Calculated properties

Crystal  Space group  Method  Remark  Result
Cs2TcF6  P-3m1, trigonal  r²SCAN shifted to the HSE06 gap  -  refractive index at 589 nm (across c) 1.59; refractive index at 589 nm (along c) 1.57
Sc4O  Cmce, orthorhombic  r2SCAN  metallic, and in good metals electrons carry most of the heat  bulk over shear modulus 1.93; longitudinal sound speed 6.34 km/s; transverse sound speed 3.51 km/s; mean sound speed 3.91 km/s; Debye temperature 434 K; minimum lattice thermal conductivity 1.0 W/(m K)
EuHfRh2  P4/mmm, tetragonal  r2SCAN  -  interband ε2 (3 eV) 9.6; interband ε2 (5 eV) 11
La2AgSn  P21/m, monoclinic  r2SCAN  -  mean Bader charge (La) 1.31 e; mean Bader charge (Ag) -1.11 e; mean Bader charge (Sn) -1.51 e
ZnBeTe2  Pmn21, orthorhombic  r²SCAN+rVV10  -  bulk modulus 56 GPa
CrTh3N6  Cmc21, orthorhombic  r2SCAN  -  hole mass (along c) 0.81 m_e; hole mass (along b) 4.0 m_e; hole mass (along a) 9.2 m_e
Pd5Si2  C2/c, monoclinic  r2SCAN  -  bulk modulus 166 GPa
Sc2Ni2Ge  Immm, orthorhombic  r2SCAN  -  calculated band gap 0.00 eV
Gd5As2O10F  P1, triclinic  r2SCAN  -  formation energy -3.16 eV per atom
Rb2VAs2  Ibam  r²SCAN+rVV10  -  hole mass (along c) 0.10 m_e
VOF2  Cc, monoclinic  r²SCAN+U  -  volume 12.6 Å³ per atom
MnPd3O6  Cmmm, orthorhombic  r²SCAN + SOC  -  magnetic anisotropy constant 0.18 MJ/m³; magnetic anisotropy energy 0.13 meV per magnetic atom